Calculated properties

With r2SCAN meta-GGA, we obtain for P-4m2 GaAlAs2 with 3.4×10²⁰ C atoms/cm³ occupying 3.12% of the Al positions (ordered alloy, periodic dopants in charge state q = 0, undoped lattice parameters from r2SCAN, w/o SOC) (remark: not checked against measurements) a calculated VBM-referenced mean energy of the in-gap impurity band (IB) of 1.15 eV, a calculated energy of the in-gap impurity band bottom with respect to the valence band edge of 0.74 eV, a calculated in-gap impurity band top (VBM = 0) of 1.26 eV, an electron filling of the in-gap dopant band of 50 %, a C contribution to the impurity band in the band gap of 20 % and an in-gap IB weight on the NN atoms of C of 35 %.
Calculations on silicon (space group Fd-3m) with a substitutional selenium concentration of 1.5×10²¹ atoms/cm³ (3.12 at.%) (without spin-orbit coupling, periodic arrangement of neutral dopant atoms, undoped bulk r2SCAN cell dimensions) with LAK on r²SCAN geometries (remark: not checked against measurements; its carriers are neither clearly free nor bound) yield a calculated VBM-referenced mean energy of the in-gap impurity band (IB) of 1.19 eV, a calculated energy of the in-gap impurity band bottom with respect to the valence band edge of 0.65 eV, a calculated in-gap impurity band top (VBM = 0) of 1.41 eV, an electron filling of the in-gap dopant band of 97 %, a Se contribution to the impurity band in the band gap of 15 % and an in-gap IB weight on the NN atoms of Se of 39 %.